Compound & System & Functional & Remark & Result \\
\hline
HI* + Cl* → HCl* + I* over Rh(111) at an Cl precoverage of 6.0 per nm² & supercell area of 1.01 nm² & optB88-vdW//rev-vdW-DF2 & not checked against measurements & ΔE of reaction with adsorbates at infinite separation -0.59 eV \\
otherwise H-covered 3C-SiC(001)-2×1 & reaction SiH3* + H* → SiH2* + H2(g) (elimination from an adsorbed fragment; the group's H leaves with the other site's H) at the two atoms of one dimer (Si-SiH3 and Si-H), 1.52 nm² cell & RPBE//r²SCAN+rVV10 & not checked against measurements; the path's product lies well above the lowest & energy change of reaction, final state = separated products 2.47 eV; reaction energy, final state = products on the surface before desorption 2.48 eV; desorption energy of the gaseous product -0.01 eV \\
dissociation of adsorbed N2H4 into 2 adsorbed NH2 on Ir(111) at a F precoverage of 7.8 nm⁻² & supercell area of 1.03 nm² & rev-vdW-DF2 & not checked against measurements & ΔE of reaction with adsorbates at infinite separation -0.12 eV \\
reaction TaH2(NH3)Cp2* → TaH2Cp2* + NH3* on N-terminated ε-TaN(10-11) & - & RPBE//rev-vdW-DF2 & this method puts whole depositions too far uphill; an adsorbate's ring lies on the surface, and has nearly left its metal & ΔE of reaction with adsorbates at infinite separation -1.15 eV \\
dissociation of adsorbed CH3OH to adsorbed CH3 and OH on the Mo(110) surface with N(CH3)2 preadsorbed at a coverage of 4.5 nm⁻² & supercell area of 1.12 nm² & optB88-vdW//rev-vdW-DF2 & not checked against measurements; the layer rearranges into a higher form than its reference, and a lower one may exist & ΔE of reaction with adsorbates at infinite separation -1.56 eV \\
elementary step H2O* → OH* + H* on CO-covered Ru(0001) with 9.8 preadsorbed CO per nm² & supercell area of 1.02 nm² & RPBE//rev-vdW-DF2 & not checked against measurements & ΔE of reaction with adsorbates at infinite separation 0.19 eV \\
reaction CH3CH2OH* + F* → CH3CH2O* + HF* on the Pt(111) surface & - & r²SCAN+rVV10//rev-vdW-DF2 & not checked against measurements & ΔE of reaction with adsorbates at infinite separation -0.08 eV \\
H12Si108 model of a-Si:H with 10% H & reaction Si-H + HCl → Si-Cl + H2 of one molecule with one Si-H bond, avg. over 3 typical bond sites & rev-vdW-DF2 on r²SCAN+rVV10 geometries & the same calculation in r2SCAN+rVV10 missed its lab check on reaction energies; a learned potential made the glass; some cells of the glass have a lower form & reaction energy (relative to the gas-phase molecule and pristine glass, by-product in the gas phase, negative if exothermic) -0.37 eV \\
the reaction Al(CH2CHCH2)Cl2* → AlCl2* + CH2CHCH2* on Al-terminated Ni2Al3(10-11) & - & RPBE//rev-vdW-DF2 & this method puts whole depositions too far uphill & ΔE of reaction with adsorbates at infinite separation -0.48 eV \\
amorphous SiO2 with 4.1 OH per nm² & reaction O-H* + O-VOCl2* → (O)2VOCl* + HCl (later ligand exchange; following O-H* + VOCl3 → O-VOCl2* + HCl; the grafted V is bonded to one O of the surface), 1.45 nm² cell & ωB97M-V//r²SCAN+rVV10 & not checked against measurements; one patch of a glass that a learned potential made & energy change of reaction, final state = separated products 0.57 eV; reaction energy, final state = products on the surface before desorption 0.34 eV; desorption energy of the gaseous product 0.23 eV \\
H/Si(110) at a coverage of one H on every top-layer Si atom & etch step (*Si)(*SiH)SiI2 → the surface without it + SiI2(g) (SiI2 leaving; once the site has reacted with 1 HI), cell area 1.25 nm² & r²SCAN+rVV10 & not checked against measurements & energy of reaction to the adsorbed products, before desorption 0.35 eV \\
the reaction Mo(C6H6)* → Mo* + C6H6* on Si-terminated Mo5Si3(110) & - & optB88-vdW//rev-vdW-DF2 & this method puts whole depositions too far uphill & ΔE of reaction with adsorbates at infinite separation 2.47 eV \\
I elimination from adsorbed cyclo[C(CH3)(SiI3)CHCHCHCH] to cyclo[C(CH3)(SiI2)CHCHCHCH]* and I* on the ZrSi2(021) surface terminated by Si (axes c < a < b) & - & RPBE//rev-vdW-DF2 & not checked against measurements & ΔE of reaction with adsorbates at infinite separation -0.87 eV \\
reaction AlH(CH3)2* → AlH(CH3)* + CH3* on Al-terminated θ-CuAl2(001) precovered with 1.1 iPr-amd per nm² & 1.83 nm² cell, iPr-amd: N,N'-diisopropylacetamidinate & RPBE//rev-vdW-DF2 & this method puts whole depositions too far uphill & ΔE of reaction with adsorbates at infinite separation -0.33 eV \\
hydroxylated monoclinic HfO2(-111) with 2.3 singly coordinated (terminal) OH, 2.3 bridging OH and 2.3 H2O per nm² & reaction O-H* + AlMe2(OiPr) → O-AlMe(OiPr)* + CH4 (first ligand exchange), 1.31 nm² supercell & rev-vdW-DF2//r²SCAN+rVV10 & not checked against measurements & energy of the separated products relative to the separated reactants -3.60 eV; reaction energy for the lowest-energy site found, between separated reactants and separated products -3.60 eV; reaction energy excluding product desorption (separated reactants to adsorbed products) -3.79 eV; desorption energy of the gaseous product 0.20 eV \\
surface step Ti(CH3)Cl3* + AlI2* → Ti(CH3)Cl2* + AlClI2* on the aluminum-terminated (110) face of Al3Ti & - & RPBE//rev-vdW-DF2 & this method puts whole depositions too far uphill & ΔE of reaction with adsorbates at infinite separation 0.21 eV \\
dissociation of Al(acac)I2* into Al(acac)I* and I* on Al/Ir-terminated IrAl(110) & acac: acetylacetonate & rev-vdW-DF2 & this method puts whole depositions too far uphill & ΔE of reaction with adsorbates at infinite separation -0.67 eV \\
amorphous WO3 & reaction W-O + HBr → W-Br + H-O of one molecule with one W-O bond, mean over 2 typical bonds & PBE0-D3(BJ) on r²SCAN+rVV10 geometries & the same calculation in r2SCAN+rVV10 missed its lab check on reaction energies; a learned potential made the glass; its cells are open ones, with large voids; the search is unsure in glasses with a metal; many such bonds gave no path; at some sites the attacked bond doesn't fully break & E(product) − E(empty glass) − E(free molecule) -0.17 eV \\
amorphous La2Si2O7 & reaction La-O + HCl → La-Cl + H-O of one molecule with one La-O bond, at one 2.43 Å bond picked for a low transition state, with the attacked La bonded to 9 O, and the leaving O to 1 Si and 2 La at angles of 103° and 110° to the bond & rev-vdW-DF2 on r²SCAN+rVV10 geometries & the same calculation in r2SCAN+rVV10 missed its lab check on reaction energies; a learned potential made the glass; other bonds change too; the search is unsure in glasses with a metal; the molecule falls apart with no barrier; the attacked bond doesn't fully break & E(product) − E(empty glass) − E(free molecule) -1.24 eV \\
the reaction SiI2CH3* → SiICH3* + I* on Sc/Si-terminated ScSi(010) (axes c < a < b) & - & r²SCAN+rVV10//rev-vdW-DF2 & not checked against measurements & ΔE of reaction with adsorbates at infinite separation 0.71 eV \\
dissociation of adsorbed TaF5 into adsorbed TaF4 and F on the I-covered, Al-terminated Al3Ta(110) surface (2.9 I nm⁻²) & supercell area of 1.4 nm² & optB88-vdW//rev-vdW-DF2 & this method puts whole depositions too far uphill; an adsorbed state may be short-lived & ΔE of reaction with adsorbates at infinite separation -0.12 eV \\
the reaction Ni(CH2CHCH2)* → Ni(CH2CHCH)* + H* on Ni/Si-terminated NiSi(010) (axes b < a < c) & - & optB88-vdW//rev-vdW-DF2 & this method puts whole depositions too far uphill & ΔE of reaction with adsorbates at infinite separation 0.20 eV \\
reaction SiH3CH3* → SiH2CH3* + H* on Si-terminated PtSi(011) (axes b < a < c) precovered with 3.8 CH3 per nm² & supercell area of 1.58 nm² & r²SCAN+rVV10//rev-vdW-DF2 & not checked against measurements & ΔE of reaction with adsorbates at infinite separation -1.57 eV \\
amorphous-phase GeSe & reaction Ge-Se + HF → Ge-F + H-Se of one molecule with one Ge-Se bond, one bond selected for low E_TS, r = 2.55 Å, CN(attacked Ge) = 2 Se, CN(leaving Se) = 2 Ge, θ(Ge–Se–Ge) = 107° & r²SCAN+rVV10 & this method missed its lab check on reaction energies; a learned potential made the glass; the attacked bond doesn't fully break & E(product) − E(empty glass) − E(free molecule) -0.19 eV \\